Within HSE06 + SOC, holes in K3BAs2 [C2/c] is found to have a Seebeck coefficient (1e+18 cm⁻³ doping, 300 K) of 504 uV/K, a Seebeck coefficient (1e+19 cm⁻³ doping, 300 K) of 309 uV/K, a Seebeck coefficient (1e+20 cm⁻³ doping, 300 K) of 139 uV/K and a Seebeck coefficient (1e+21 cm⁻³ doping, 300 K) of 58 uV/K.
Within r2SCAN+rVV10, Rb2ZnGeSe4 [I-42m] (at 600 K) is found to have a cubic anharmonic force as a percentage of the harmonic force at classical thermal displacements of 29, a % of heat-carrying phonon scattering from 4ph processes of 18 and a tunnelling contribution as a percentage of thermal conductivity of 15.
Within r²SCAN, CrB-type SrGe [Cmcm] is found to have a vibrational Helmholtz energy A_vib at 50 K of 21 meV atom⁻¹, a vibrational Helmholtz energy A_vib at 100 K of 16 meV atom⁻¹, a vibrational Helmholtz energy A_vib at 200 K of -9 meV atom⁻¹, a vibrational Helmholtz energy A_vib at 298 K of -45 meV atom⁻¹, a vibrational Helmholtz energy A_vib at 600 K of -202 meV atom⁻¹ and a vibrational Helmholtz energy A_vib at 1000 K of -469 meV atom⁻¹.
beta-ZrI2 was studied in r2SCAN + SOC (remark: The undoped crystal's own electrons and holes change the coefficient by 10 μV/K or more up to 10¹⁸ per cm³ at 300 K, up to 10²⁰ at 600 K and up to 10²⁰ at 900 K, and the second set's often at heavier doping and lower temperature too. Those values, of which some even have their sign reversed, hang on the gap, and on giving electrons and holes the same relaxation time. r2SCAN usually makes a gap too narrow. HSE06 gives these bands a gap of 0.65 eV), where its undoped thermopower at 300 K with ∇T along c equals 625 uV/K, its undoped thermopower at 600 K with ∇T along c equals 376 uV/K and its undoped thermopower at 900 K with ∇T along c equals 288 uV/K.
orthorhombic AgAlTeS [I2_12_12_1] was studied in r2SCAN+rVV10, where its hull distance equals 66 meV atom⁻¹, its cohesion energy equals 3.74 eV/atom, its ρ equals 4.85 g/cm3 and its formation energy per atom including spin-orbit coupling equals -0.606 eV/atom.
Electrons in monoclinic Bi2Se3 [P2_1/m] was studied in r2SCAN + SOC (remark: The undoped crystal's own electrons and holes change the coefficient by 10 μV/K or more up to 10¹⁸ per cm³ at 600 K and up to 10¹⁹ at 900 K, and the second set's often at heavier doping and lower temperature too. Those values hang on the gap, and on giving electrons and holes the same relaxation time. r2SCAN usually makes a gap too narrow. HSE06 gives these bands a gap of 0.62 eV), where its peak thermoelectric power factor per relaxation time at 300 K equals 7.4 ×10¹⁰ W/(m K² s), its peak thermoelectric power factor per relaxation time at 600 K equals 15 ×10¹⁰ W/(m K² s) and its peak thermoelectric power factor per relaxation time at 900 K equals 20 ×10¹⁰ W/(m K² s).
Within r²SCAN, cubic Laves phase HfW2 is found to have a temperature coefficient of resistance (TCR) at 300 K of 0.36 % per K, an electrical resistivity at 77 K of 1.6 micro-ohm cm, a resistivity of a 8 nm nanowire along the most favorable of the three axes at 300 K of 31 micro-ohm cm, a current-weighted electron mean free path at 300 K of 18 nm, a Drude scattering time τ at 300 K of 22 fs and an electronic heat conductivity λe at 300 K by the Wiedemann–Franz–Lorenz law of 69 W/m-K.
Within r²SCAN, DyAlO3 [Pnma] (remark: 4f levels left out) is found to have a constant-volume temperature coefficient of the bandgap at 300 K of -0.74 meV/K, an electron-phonon zero-point renormalization of the band gap (fixed lattice) of -578 meV and a vibrational correction to the static bandgap at 300 K without lattice expansion of -694 meV.
Holes in stannite Cu2ZnSiS4 was studied in HSE06 + SOC, where its peak thermoelectric power factor per relaxation time at 300 K equals 15 ×10¹⁰ W/(m K² s), its peak thermoelectric power factor per relaxation time at 600 K equals 48 ×10¹⁰ W/(m K² s) and its peak thermoelectric power factor per relaxation time at 900 K equals 75 ×10¹⁰ W/(m K² s).
Li2SnSe3 [Cc] was studied in r2SCAN+rVV10, where its Sn–Se nearest-neighbor distance equals 2.48 Å and its Li–Se nearest-neighbor distance equals 2.49 Å.
Within r2SCAN+rVV10, orthorhombic Ca4AsNTe [Cmcm] (absolute temperature 300 K) is found to have a κph ∥ a of 2.1 W/m-K, a κ_lat (b axis) of 1.0 W/m-K and a κL along c of 2.2 W/m-K.
Within r2SCAN + SOC, holes in orthorhombic BaGe2O5 [Cmce] is found to have a Seebeck coefficient (1e+18 cm⁻³ doping, 300 K) of 673 uV/K, a Seebeck coefficient (1e+19 cm⁻³ doping, 300 K) of 475 uV/K, a Seebeck coefficient (1e+20 cm⁻³ doping, 300 K) of 278 uV/K and a Seebeck coefficient (1e+21 cm⁻³ doping, 300 K) of 92 uV/K.